HfCu2Tl2Te4 (space group No. 132), element: Tl by PBEsol, harmonic → 1D u_rms (Tl, 298 K, PBEsol) 0.216 Å
Mn3V3O8 (space group C2/m) by DFT-r2SCAN → density 4.85 g cm⁻³, E_hull (compound itself excluded from the hull) 1 meV/atom, cohesive energy per atom 5.69 eV per atom
SbSeBr (space group No. 62) by optB86b-vdW → density 5.40 g cm⁻³, E_hull (compound itself excluded from the hull) -41 meV/atom; vs observed: density 5.57 g/cm³ (298 K, X-ray)
GaInO3 (space group No. 194) by DFT-PBE → density 6.45 g cm⁻³, E_hull (compound itself excluded from the hull) 2 meV/atom, cohesive energy per atom 4.55 eV per atom
Cr2Ag6O9 (space group No. 164) by DFT-r2SCAN → average volume per atom 14.5 Å³ per atom
WVCr2O8 (space group No. 12), transition: Curie by r2SCAN+U fit to orders, Monte Carlo → Curie temperature TC by total-energy mapping 90 K
cubic BaSnO3 (space group Pm-3m) by DFT-r2SCAN → magnetic moment per atom 0.00 μB per atom
PtPd6Gd (space group No. 225) by DFT-PBE → density 12.50 g cm⁻³, E_hull (compound itself excluded from the hull) 0 meV/atom, cohesive energy per atom 4.38 eV per atom, total density of states (TDOS) at EF 1.11 per eV per atom